Computed values

Task: estimate the DFT (r2SCAN) result for an Ag dopant on an Ir site (Ag_Ir) in rhombohedral intermetallic La2MnIr3 in No. 166 (1/12 substitution).
Answer: cell parameter a 5.663 angstrom, c 12.53 angstrom, avg. dopant–NN distance (12 neighbors) 3.024 angstrom and per-atom volume change ΔV/V_0 1.156 %

Task: estimate the DFT (r2SCAN) result for the (110) surface plane of cubic intermetallic MnRuNiAl in No. 216 (8.2 Å thick layer).
Answer: computed band gap E_g 0.00 eV

Task: estimate the DFT (r2SCAN) result for the (100) surface plane of monoclinic RbNa4I5 (rubidium sodium iodide) in No. 12 (13.4 Å thick layer).
Answer: computed band gap E_g 3.92 eV

Task: estimate the DFT (r2SCAN) result for the (100) surface plane of orthorhombic Ga2AlP2Sb in No. 44 (8.0 Å thick layer).
Answer: VBM depth below vacuum 5.44 eV

Q: What does BEEF-vdW give for orthorhombic intermetallic CoGaSn in No. 46?
A: The formation energy is -0.07 eV per atom.

Task: estimate the r2SCAN+D3(BJ)-ATM result for a neutral Sr vacancy (V_Sr) (5-fold site) in tetragonal Sr2ScO3F in No. 129 (cell size N_atoms = 28).
Answer: total spin magnetic moment of the cell 1.995 Bohr magnetons and maximum local spin moment 0.289 Bohr magnetons

Task: estimate the hybrid DFT (HSE06) result for rhombohedral CsLi2BiBr6 (cesium lithium bismuth bromide) in No. 148.
Answer: computed largest spacing between adjacent energy levels near the Fermi level 4.272 eV and computed HOMO-LUMO energy gap ΔE_HL 4.272 eV

Task: estimate the DFT (PBEsol) result for tetragonal intermetallic NiAg2Zn5 in No. 139.
Answer: DOS within ~0.2 eV of E_F 0.287 states/eV per atom, G_Hill 29.25 GPa, VRH-averaged elastic modulus E 81.32 GPa, elastic constant C11 174.7 GPa, elastic constant C12 76.38 GPa and elastic constant C13 121.3 GPa